Simulation summary

Pt2NI (P-4m2) by PET-OMAD-S (machine-learned potential) (remark: doubtful: it relaxed to a cell whose proportions differ from the given one's by over 8%) -> ΔEf 0.6 eV/atom